AgPSe in #62 was studied in r2SCAN with spin–orbit coupling (remark: The undoped crystal's own electrons and holes change the coefficient by 10 μV/K or more up to 10²⁰ per cm³ at 300 K, up to 10²⁰ at 600 K and up to 10²¹ at 900 K, and the second set's often at heavier doping and lower temperature too. Those values, of which some even have their sign reversed, hang on the overlap, and on giving electrons and holes the same relaxation time. r2SCAN can close a real gap), where its intrinsic S_cc(300 K) equals 9 uV/K. Within r2SCAN with spin–orbit coupling, Co2NiZn in P4mm is found to have a magnetocrystalline anisotropy energy per unit volume of -0.66 MJ/m³ and a magnetocrystalline anisotropy energy of -0.062 meV per magnetic atom. Within r2SCAN+rVV10, TiNiSn(110) covered by cubic C(110) is found to have a work of separation of 4.47 J m-2 and an interfacial dipole of 1.41 eV. Within r2SCAN with HSE06 band edges, niobium replacing tin (Nb_Sn) in rutile SnO2 in #136 (in the growth environment that most promotes this defect) (remark: further charges may be stable) is found to have a formation energy in the +1 charge state with the Fermi level at the valence band maximum of -2.60 eV and a formation energy in the 0 charge state with the Fermi level at the valence band maximum of 0.15 eV. Ir2Al8Si in #12 was studied in r2SCAN, where its mean net atomic charge of Ir from Bader analysis equals -5.57 e. Within r2SCAN with spin–orbit coupling, Ni2Ru in C2/m is found to have a magnetocrystalline anisotropy energy per unit volume of 0.14 MJ/m³, a magnetocrystalline anisotropy energy of 0.016 meV per magnetic atom, a magnetocrystalline anisotropy field μ₀H_A of 0.81 T and a magnetic hardness parameter κ of 0.95. Rb2LaHgF8 in #2 was studied in r2SCAN, where its zz component of the Hg electric-field-gradient tensor in its principal axis system equals 14.8 ×10²¹ V/m², its asymmetry parameter η of the Hg EFG tensor equals 0.98, its size of the Hg NMR quadrupolar coupling C_Q equals 138 MHz and its highest ν_NQR(Hg) equals 79.5 MHz. FeCo2Pt3 in Cmmm was studied in r2SCAN, where its asymmetry parameter η of the Fe EFG tensor equals 0.40. Antimony replacing germanium (Sb_Ge) in AgGeSiP3 in #8 was studied in HSE06, where its (0/-) defect level above the top of the valence band equals 0.04 eV and its (0/-) defect level below the bottom of the conduction band equals 0.27 eV. Within r2SCAN with spin–orbit coupling, Sc2Mn3Co in #63 is found to have an orbital contribution to the Sc magnetic moment with spins oriented along the a axis of -0.002 Bohr magnetons and a μ_orb of Sc (spins ∥ b) of -0.003 Bohr magnetons. TiF2 in #7 was studied in r2SCAN+U+rVV10, where its mean net atomic charge of Ti from Bader analysis equals 1.55 e and its mean net atomic charge of F from Bader analysis equals -0.78 e. Fe5RhPt4 in Pmmm was studied in r2SCAN with spin–orbit coupling, where its magnetocrystalline anisotropy energy per unit volume equals 0.25 MJ/m³ and its magnetocrystalline anisotropy energy equals 0.044 meV per magnetic atom. The Mössbauer signal from 189Os nuclei in Sr4FeOsO8 in #65 was studied in r2SCAN, where its Os quadrupole interaction eQV_zz equals 4.40 mm/s, its zz component of the Os electric-field-gradient tensor in its principal axis system equals 6.17 ×10²¹ V/m² and its asymmetry parameter η of the Os EFG tensor equals 0.14. Within r2SCAN with HSE06 band edges, W on Ta's site in BiTaO4 in Pnna (in the growth that favours it most) (remark: further charges may be stable) is found to have a formation energy in the +1 charge state with the Fermi level at the valence band maximum of -2.89 eV, a formation energy in the 0 charge state with the Fermi level at the valence band maximum of 0.80 eV and a formation energy in the -1 charge state with the Fermi level at the valence band maximum of 4.54 eV. Within r2SCAN with spin–orbit coupling, VMnP in Pnma is found to have a μ_orb of Mn (spins ∥ b) of 0.018 Bohr magnetons and an orbital magnetic moment of manganese with spins along c of 0.020 Bohr magnetons. Within r2SCAN+U, GdCrIrO6 in #163 is found to have a zz component of the Ir electric-field-gradient tensor in its principal axis system of 6.98 ×10²¹ V/m², an asymmetry parameter η of the Ir EFG tensor of 0.00, a size of the Ir NMR quadrupolar coupling C_Q of 138 MHz and a highest ν_NQR(Ir) of 68.9 MHz. Ti2FeAu in #123 was studied in r2SCAN, where its maximum spin-wave velocity equals 39 km s⁻¹ and its magnon velocity (minimum) equals 32 km s⁻¹. Within r2SCAN, HfAu5 in #65 is found to have a zz component of the Hf electric-field-gradient tensor in its principal axis system of -2.97 ×10²¹ V/m², an asymmetry parameter η of the Hf EFG tensor of 0.08, a size of the Hf NMR quadrupolar coupling C_Q of 242 MHz and a highest ν_NQR(Hf) of 51.8 MHz. The Mössbauer signal from 193Ir nuclei in IrSb3S6 in #11 was studied in r2SCAN+rVV10, where its ΔE_Q(Ir) equals -2.11 mm/s, its zz component of the Ir electric-field-gradient tensor in its principal axis system equals -12.4 ×10²¹ V/m² and its asymmetry parameter η of the Ir EFG tensor equals 0.81. ordered FeTe0.25Se0.75 in #38 was studied in HSE06, where its calculated minimum vertical gap between the valence and conduction bands equals 1.91 eV and its calculated band gap including spin-orbit coupling equals 1.88 eV. Within r2SCAN with HSE06 band edges, vanadium replacing silicon in SiP2O7 in #176 (in the growth environment that most promotes this defect) is found to have a formation energy ΔE_f with the Fermi level at the center of the bandgap of 0.31 eV. YTi3Fe8 in #160 was studied in r2SCAN with spin–orbit coupling, where its orbital contribution to the Y magnetic moment with spins oriented along the a axis equals -0.005 Bohr magnetons. A vacant strontium site (Va_Sr) in Sr2InTaO6 in #14 was studied in r2SCAN with HSE06 band edges, where its (2+/+) defect level above the top of the valence band equals 0.67 eV. TaPd2Pt in I4/mmm was studied in r2SCAN, where its zz component of the Ta electric-field-gradient tensor in its principal axis system equals -3.00 ×10²¹ V/m² and its highest ν_NQR(Ta) equals 49.3 MHz.